First-principles data

Experiment gives LaGaO3 (Pnma) a density of 7.208 g/cm³ (perovskite, from unit-cell volume). We ran derived from the RPA on the volume (on PBEsol's orbitals) on orthorhombic LaGaO3 and found that its density by the RPA is 7.20 g/cm³.
When SrHgCdF6 in P-6, No. 174 is calculated with derived from the RPA on the volume (on PBEsol's orbitals), the density by the RPA is 7.34 g/cm³.